DFT results

monoclinic hafnium(IV) oxide (space group P2₁/c, monoclinic), Au substitutional on Hf, charge state +2, total spin 1/2, approximate point group C1
functional: PBEsol on HSE06 geometries
integrated spin density summed over all Au sites: 0.00 electrons
integrated spin density summed over all Hf sites: -0.03 electrons
integrated spin density summed over all O sites: 1.03 electrons